Within GGA-PBEsol, Co2IrAl3 [P-3m1] is found to have an E_f of -0.73 eV atom⁻¹.

Within AM05, Cd3ZnTe2Se2 [Amm2] is found to have an E_f of -0.39 eV atom⁻¹.